- Cu_Co substitution at the Σ11 (113)[1-10] STGB in CaF2-type CoSi2, number of solute atoms per unit GB area = 2.13 nm⁻²: PBEsol + Landauer transport (remark: the same calculation in r2SCAN missed its lab check on pure metals' clean boundaries; the solute hardly binds there; the solute's site lies off the boundary plane; may not be converged) additional specific resistance due to the solute -0.22 fΩ m², specific resistance 1.65 fΩ m², ⟨R⟩, average electron reflection probability 57.2 %, G/A (Landauer) 0.3470 ×10¹⁵ S/m²
- interstitial C at the asymmetric 86° grain boundary (8 -9 1 5)/(4 -3 -1 -15) in hcp Ru, site ranked 1 of 84 from the most stable by a learned potential, 0.97 solute atoms per nm²: PBEsol + Landauer transport (remark: the same calculation in r2SCAN missed its lab check on pure metals' clean boundaries) additional specific resistance due to the solute 0.009 fΩ m², specific resistance 0.825 fΩ m², mean probability of electron backscattering into the (8 -9 1 5) grain for incidence from that grain 54.4 %, mean probability of electron backscattering into the (4 -3 -1 -15) grain for incidence from that grain 60.3 %, G/A (Landauer) 0.6957 ×10¹⁵ S/m²
- Sc at the Σ11 (113)[1-10] STGB of Rh (fcc), substitutional solute on the Rh site, 8.35 atoms nm⁻²: PBEsol + Landauer transport (remark: the same calculation in r2SCAN missed its lab check on pure metals' clean boundaries; may not be converged) additional specific resistance due to the solute 0.701 fΩ m², specific resistance 0.902 fΩ m², ⟨R⟩, average electron reflection probability 67.9 %, G/A (Landauer) 0.7525 ×10¹⁵ S/m²
- RuAl (CsCl structure) Σ3 (112)[1-10] STGB containing Al substituted for Ru, number of solute atoms per unit GB area = 2.29 nm⁻²: PBEsol + Landauer transport (remark: the same calculation in r2SCAN missed its lab check on pure metals' clean boundaries; the solute changed the boundary's structure; may not be converged) additional specific resistance due to the solute 0.514 fΩ m², specific resistance 1.14 fΩ m², ⟨R⟩, average electron reflection probability 60.8 %, G/A (Landauer) 0.5353 ×10¹⁵ S/m²
- NiAl bicrystal (CsCl structure type) with Al atoms replaced by Cu at its Σ9 (221)[1-10] symmetric tilt boundary, number of solute atoms per unit GB area = 4.06 nm⁻²: r2SCAN + Landauer transport (remark: this method missed its lab check on pure metals' clean boundaries; a lower structure may exist; may not be converged) additional specific resistance due to the solute 0 fΩ m², specific resistance 1.12 fΩ m², ⟨R⟩, average electron reflection probability 54.3 %, G/A (Landauer) 0.4854 ×10¹⁵ S/m²
- substitutional Ti (Ni site) at the (110) twin boundary of NiSi in the MnP structure, number of solute atoms per unit GB area = 1.47 nm⁻²: LAK + Landauer transport (remark: the same calculation in r2SCAN missed its lab check on pure metals' clean boundaries; may not be converged) additional specific resistance due to the solute 0.5 fΩ m², specific resistance 1.68 fΩ m², ⟨R⟩, average electron reflection probability 50.2 %, G/A (Landauer) 0.2983 ×10¹⁵ S/m²
- B-doped Σ3 (110) twist grain boundary of bcc Mo, interstitially segregated, 4.75 solute atoms per square nanometre: PBEsol + Landauer transport (remark: the same calculation in r2SCAN missed its lab check on pure metals' clean boundaries; may not be converged) additional specific resistance due to the solute 0.171 fΩ m², specific resistance 0.911 fΩ m², ⟨R⟩, average electron reflection probability 52.2 %, G/A (Landauer) 0.5726 ×10¹⁵ S/m²
- C at the Σ9 (114)[1-10] symmetric tilt grain boundary in bcc W, interstitial, 4.69 solute atoms per nm²: r2SCAN + Landauer transport (remark: this method missed its lab check on pure metals' clean boundaries; the functionals differ widely on the added resistance; may not be converged) additional specific resistance due to the solute 0.28 fΩ m², specific resistance 1.60 fΩ m², ⟨R⟩, average electron reflection probability 58.1 %, G/A (Landauer) 0.3632 ×10¹⁵ S/m²
- Co at the Σ13 (320)[001] symmetric tilt grain boundary in fcc Cu, substituting for Cu, 1.45 solute atoms per nm²: r2SCAN + Landauer transport (remark: this method missed its lab check on pure metals' clean boundaries; the solute hardly binds there; the solute's site lies off the boundary plane; the functionals differ widely on the added resistance; what a magnetic solute adds depends strongly on the functional; may not be converged) additional specific resistance due to the solute 0.016 fΩ m², specific resistance 0.134 fΩ m², ⟨R⟩, average electron reflection probability 13.5 %, G/A (Landauer) 1.008 ×10¹⁵ S/m²
- Cl substituting for Sc at the Σ11 (113)[1-10] symmetric tilt grain boundary in L12 Al3Sc, number of solute atoms per unit GB area = 1.81 nm⁻²: LAK + Landauer transport (remark: the same calculation in r2SCAN missed its lab check on pure metals' clean boundaries; may not be converged) additional specific resistance due to the solute 0.1 fΩ m², specific resistance 1.87 fΩ m², ⟨R⟩, average electron reflection probability 51.7 %, G/A (Landauer) 0.2757 ×10¹⁵ S/m²
- Al at the Σ9 (221)[1-10] symmetric tilt grain boundary in fcc Ir, substituting for Ir, 2.25 solute atoms per nm²: LAK + Landauer transport (remark: the same calculation in r2SCAN missed its lab check on pure metals' clean boundaries; may not be converged) additional specific resistance due to the solute 0.195 fΩ m², specific resistance 0.869 fΩ m², ⟨R⟩, average electron reflection probability 62.6 %, G/A (Landauer) 0.7203 ×10¹⁵ S/m²
- C54 TiSi2 (101) twin boundary with interstitial boron, 2.49 solute atoms per nm², axes named a < b < c: PBEsol + Landauer transport (remark: the same calculation in r2SCAN missed its lab check on pure metals' clean boundaries; the solute hardly binds there; the solute's site lies off the boundary plane; may not be converged) additional specific resistance due to the solute 0.657 fΩ m², specific resistance 1.63 fΩ m², ⟨R⟩, average electron reflection probability 51.1 %, G/A (Landauer) 0.3143 ×10¹⁵ S/m²
- Cu substituting for Al at the asymmetric 31° grain boundary (-5 -3 4)/(-3 2 1) in θ-CuAl2, antisites at 3.63 at./nm² in the lowest-energy distribution found: LAK + Landauer transport (remark: the same calculation in r2SCAN missed its lab check on pure metals' clean boundaries; includes any change in the boundary's own structure) additional specific resistance due to the solute 0.129 fΩ m²
- copper replacing silicon at a (112)[1-10] symmetrical tilt boundary in C11b MoSi2, number of solute atoms per unit GB area = 4.89 nm⁻²: LAK + Landauer transport (remark: the same calculation in r2SCAN missed its lab check on pure metals' clean boundaries; may not be converged; sensitive to the cell, as the crystal has few channels) additional specific resistance due to the solute 6.3 fΩ m², specific resistance 22.7 fΩ m², ⟨R⟩, average electron reflection probability 72.5 %, G/A (Landauer) 0.03195 ×10¹⁵ S/m²